{"compound": "SnGe2S6", "space_group": "Fdd2", "method": "GGA-PBE", "theoretical density [g/cm^3]": 2.70, "energy above the lowest-energy combination of other phases [meV per atom]": 18, "cohesive energy per atom [eV per atom]": 3.56}
{"compound": "FeRhF6", "space_group": "R-3", "method": "r²SCAN", "mean atomic volume [Å^3/atom]": 12.1}
{"compound": "NbMnBe", "space_group": "Pnma", "method": "r²SCAN", "largest atomic magnetic moment [μ_B]": 2.96, "saturation magnetization [T]": 0.00, "absolute DOS spin polarization at E_F [%]": 0.0, "energy of the lowest non-ferromagnetic order relative to the ferromagnetic state [meV per magnetic atom]": -153}
{"compound": "Th3NbSn4Ge", "space_group": "Cmcm", "method": "r²SCAN", "mean atomic volume [Å^3/atom]": 26.0}
{"compound": "Co5Ru3P4", "space_group": "Pm", "method": "r2SCAN+rVV10", "enthalpy of formation [eV per atom]": -0.49}
{"compound": "NiMnCrO4", "space_group": "Imma", "method": "r2SCAN+U", "theoretical density [g/cm^3]": 5.24, "density of states at the Fermi level [per eV per atom]": 0.067}
{"compound": "RbNa2AuS2", "space_group": "C2/c", "method": "HSE", "net magnetic moment μ [μB/atom]": 0.00}
{"compound": "Ca2TiTcO6", "space_group": "P21/c", "method": "HSE", "net magnetic moment μ [μB/atom]": 0.00}